DFT results

crystal, space group, system, method, remark, result, experimental value
ordered In0.75Ga0.25Te, "Cmmm, #65", "neutral Te_Ga, vs. pure elements, 32 atoms/cell", r2SCAN meta-GGA, -, energy of formation 0.8 eV, -
Hg2 Mg1 S1 Se2, "Cmc2_1, #36", "(010) surface, t_film = 10.9 Å", r²SCAN+D3(BJ)-ATM, -, electron affinity 4.5 eV, -
ordered Cd0.25Zn0.75Te, "P-4m2, #115", "Sb_Te (next to 2 Cd and 2 Zn), 1 out of 16", r2SCAN meta-GGA, -, cell parameter a 4.360 Å; cell length c 12.65 Å; ⟨d⟩ from the doped site to its 4 NNs 2.683 Å; ΔV_atom/V_atom -0.299 %, -
Al1 Fe3 Y2, "P6_3/mmc, #194", "(10-10) surface, t_film = 4.5 Å", HSE06 hybrid DFT, -, calculated Eg 0.0 eV, -
Co3 Cu2, "R-3m, #166", -, optB88-vdW, -, D(E) averaged from about 0.2 eV below to about 0.2 eV above EF 0.855 states/eV per atom; spin polarization ratio near the Fermi energy -60.13 %; largest local magnetic moment (spin contribution) 1.550 Bohr magnetons, -
Mg5 Pt3, "I4/mcm, #140", -, HISS, -, D(E) averaged from about 0.4 eV below to about 0.4 eV above EF 0.299 states/eV per atom, -
Ba3O, Cmme, -, DFT-LDA, doubtful: it includes the strain energy of another functional's geometry, E_f -1.3 eV/atom, -
Sc4Ir2Pt, R-3m, "(10-11) surface, 3.8 Å film", r2SCAN meta-GGA, -, surface energy per unit area 1.6 J m⁻², -
ZnO, Cm, -, HSE06 hybrid DFT, -, calculated Eg 2.4 eV, ZnO (phase not stated): band gap = 3.2 eV (near room temperature)
Al1 Co1 Cu1 Ru1, "F-43m, #216", "(110) surface, t_film = 4.1 Å", PBEsol+DMFT, -, max. long-lived d moment (PM state) 1.240 Bohr magnetons; max. d-shell μ_inst 1.705 Bohr magnetons; effective mass enhancement 2.801, -
Al4 Ga4 Se5 Te3, "P3m1, #156", "Cl_Se (site 2 of 5), 1 out of 20", HSE06+D3(BJ), doubtful, total spin magnetic moment of the cell 0.500 Bohr magnetons; largest local magnetic moment (spin contribution) 0.021 Bohr magnetons, -
O4 W1 Y1, "Cmmm, #65", "neutral V_O (3-fold site), vs. pure elements, 24 atoms/cell", r2SCAN meta-GGA, -, energy of formation 6.1 eV, -